Computed values

- rhombohedral Hg<sub>7</sub>S<sub>4</sub>Te<sub>3</sub> (R3m): hybrid DFT (HSE06) theoretical energy gap 0.00 eV
- tetragonal intermetallic Ti<sub>3</sub>Fe<sub>2</sub>Pd (P4/mmm): hybrid DFT (HSE06) theoretical energy gap 0.00 eV
- monoclinic Sn<sub>2</sub>Hg<sub>2</sub>STe<sub>2</sub>Se (Pm): hybrid DFT (HSE06) theoretical energy gap 0.00 eV
- CdZn₃SeTeS₂ (Pmm2, #25): DFT-LDA theoretical energy gap 0.79 eV